Calculated properties

We ran HSE06 on AgBCd2O4 (I-42m) (constrained to the AgZn2BO4 lattice) and found that its calculated smallest direct gap is 2.567 eV.

When HfO2 (Pmn21) (+2.25% shear strain between [100] and [010]) is calculated with r2SCAN, the static dielectric constant is 20.5. Experiment gives unstrained HfO2 (phase not stated) a static permittivity of 25 (bulk value).